Formula, System, Theory, Remark, "Standard Gibbs energy change (ΔG°, 25 °C) [kJ/mol]"
"the aqueous conversion of [Pt(C3H2O4)(OH)2(H2O)2] (octahedral, singlet, ligand bound by 2 carboxyl O) to [Pt(C3H3O4)(OH)3(H2O)2] (octahedral, singlet, ligand bound by 1 carboxyl O, protonated at carboxyl O)", "balanced by liquid water; ligand, in any protonation state: malonate", ωB97M-V/SMD//B3LYP-D4 with 12 explicit outer waters and a learned potential's vibrations, not checked against measurements; unsure by about 10 kJ/mol, 31.0
"aqueous conversion of [Cd(HSO4)(H2O)5]⁺ (octahedral, singlet, ligand bound by 1 sulfuryl O, protonated at sulfuryl O) to [Cd(HSO4)(H2O)6]⁺ (capped octahedral, singlet, ligand bound by 1 sulfuryl O, protonated at sulfuryl O)", "balanced by liquid water; ligand, in any protonation state: sulfate", PBE0-D3(BJ)/SMD//B3LYP-D4 with no outer waters, not checked against measurements, 12.7
"aqueous conversion of [Sc(C6H5O7)(H2O)4] (distorted pentagonal bipyramidal, singlet, ligand bound by 1 alcohol O and 2 carboxyl O, protonated at carboxyl O) to [Sc(C6H5O7)(H2O)3] (octahedral, singlet, ligand bound by 1 alcohol O and 2 carboxyl O, protonated at carboxyl O)", "balanced by liquid water; ligand, in any protonation state: citrate", PBE0-D3(BJ)/SMD//B3LYP-D4 with no outer waters, not checked against measurements, -4.6
"aqueous conversion of [Sb(C3H2O4)(OH)4]⁻ (octahedral, singlet, ligand bound by 2 carboxyl O) to [Sb(C3H3O4)(OH)5]⁻ (octahedral, singlet, ligand bound by 1 carboxyl O, protonated at carboxyl O)", "balanced by liquid water; ligand, in any protonation state: malonate", ωB97M-V/SMD//B3LYP-D4 with no outer waters, not checked against measurements, 17.4
"aqueous conversion of [Hg(C2O4)(OH)(H2O)]⁻ (distorted seesaw, singlet, ligand bound by 2 carboxyl O) to [Hg(C2O4)(OH)]⁻ (T-shaped, singlet, ligand bound by 2 carboxyl O)", "balanced by liquid water; ligand, in any protonation state: oxalate", LC-ωPBE-D3(BJ)/SMD//B3LYP-D4 with no outer waters, not checked against measurements, -8.7
"aqueous conversion of [Sr(C2HO4)(H2O)6]⁺ (dodecahedral, singlet, ligand bound by 2 carboxyl O, protonated at carboxyl O) to [Sr(C2HO4)(H2O)5]⁺ (pentagonal bipyramidal, singlet, ligand bound by 2 carboxyl O, protonated at carboxyl O)", "balanced by liquid water; ligand, in any protonation state: oxalate", r2SCAN-D4/SMD//B3LYP-D4 with no outer waters, not checked against measurements, 12.1
"aqueous conversion of [Ce(NO3)(H2O)8]³⁺ (tricapped trigonal prismatic, singlet, ligand bound by 1 O) to [Ce(NO3)(H2O)6]³⁺ (dodecahedral, singlet, ligand bound by 2 O)", "balanced by liquid water; ligand, in any protonation state: nitrate", LC-ωPBE-D3(BJ)/SMD//B3LYP-D4 with no outer waters, not checked against measurements, -18.0
"aqueous conversion of [Zr(C6H4NO2)(OH)3(H2O)] (distorted octahedral, singlet, ligand bound by 1 carboxyl O and 1 ring N) to [Zr(C6H4NO2)(OH)3(H2O)2] (octahedral, singlet, ligand bound by 1 carboxyl O)", "balanced by liquid water; ligand, in any protonation state: picolinate", r2SCAN-D4/SMD//B3LYP-D4 with no outer waters, not checked against measurements, 24.4
"the aqueous conversion of [Zr(HPO4)(OH)(H2O)4]⁺ (pentagonal bipyramidal, singlet, ligand bound by 2 phosphoryl O, protonated at phosphoryl O) to [Zr(H2PO4)(OH)2(H2O)4]⁺ (pentagonal bipyramidal, singlet, ligand bound by 1 phosphoryl O, protonated at phosphoryl O ×2)", "balanced by liquid water; ligand, in any protonation state: phosphate", PBE0-D3(BJ)/SMD//B3LYP-D4 with no outer waters, not checked against measurements, 12.3
"aqueous conversion of [Mn(C4H5O6)(H2O)4]⁺ (octahedral, sextet, ligand bound by 1 alcohol OH and 1 carboxyl O, protonated at alcohol O, carboxyl O and coordinated alcohol O) to [Mn(C4H5O6)(H2O)5]⁺ (octahedral, sextet, ligand bound by 1 carboxyl O, protonated at alcohol O ×2 and carboxyl O)", "balanced by liquid water; ligand, in any protonation state: L-tartrate", ωB97M-V/SMD//B3LYP-D4 with no outer waters, not checked against measurements, 1.1
"aqueous conversion of [Cu(C4H4O4)(H2O)2]⁻ (seesaw, singlet, ligand bound by 2 carboxyl O) to [Cu(C4H4O4)(H2O)]⁻ (linear, singlet, ligand bound by 1 carboxyl O)", "balanced by liquid water; ligand, in any protonation state: succinate", ωB97M-V/SMD//B3LYP-D4 with 12 explicit outer waters and a learned potential's vibrations, not checked against measurements; unsure by about 10 kJ/mol, 18.0
"aqueous conversion of [Ce(C4H4O6)(OH)(H2O)5] (distorted pentagonal bipyramidal, doublet, ligand bound by 1 carboxyl O, protonated at alcohol O ×2) to [Ce(C4H4O6)(OH)(H2O)3] (pentagonal bipyramidal, doublet, ligand bound by 1 alcohol OH and 2 carboxyl O, protonated at alcohol O and coordinated alcohol O)", "balanced by liquid water; ligand, in any protonation state: L-tartrate", PBE0-D3(BJ)/SMD//B3LYP-D4 with no outer waters, not checked against measurements, -4.2
"the aqueous conversion of [Fe(NH3)3(OH)(H2O)2]²⁺ (octahedral, sextet) to [Fe(NH3)3(OH)(H2O)2]²⁺ (octahedral, doublet)", -, ωB97M-V/SMD//B3LYP-D4 with 12 explicit outer waters and a learned potential's vibrations, not checked against measurements; unsure by about 10 kJ/mol, 29.0
"aqueous conversion of [Sn(C2H9N2)(OH)(H2O)3]²⁺ (roughly square pyramidal, singlet, ligand bound by 1 amine N, protonated at amine N) to [Sn(C2H8N2)(H2O)2]²⁺ (seesaw, singlet, ligand bound by 2 amine N)", "balanced by liquid water; ligand, in any protonation state: ethylenediamine", ωB97M-V/SMD//B3LYP-D4 with no outer waters, not checked against measurements, -21.9
"aqueous conversion of [Zn(H2PO4)3(H2O)3]⁻ (octahedral, singlet, ligand bound by 2 phosphoryl O and 1 phosphoryl OH, protonated at coordinated phosphoryl O and phosphoryl O ×5) to [Zn(H2PO4)3(H2O)2]⁻ (trigonal bipyramidal, singlet, ligand bound by 3 phosphoryl O, protonated at phosphoryl O ×6)", "balanced by liquid water; ligand, in any protonation state: phosphate", LC-ωPBE-D3(BJ)/SMD//B3LYP-D4 with no outer waters, not checked against measurements, 1.0
"aqueous conversion of [Bi(C6H6O7)(H2O)5]⁺ (distorted dodecahedral, singlet, ligand bound by 1 alcohol OH and 2 carboxyl O, protonated at carboxyl O and coordinated alcohol O) to [Bi(C6H6O7)(H2O)4]⁺ (pentagonal bipyramidal, singlet, ligand bound by 1 alcohol OH and 2 carboxyl O, protonated at carboxyl O and coordinated alcohol O)", "balanced by liquid water; ligand, in any protonation state: citrate", LC-ωPBE-D3(BJ)/SMD//B3LYP-D4 with no outer waters, not checked against measurements, -3.9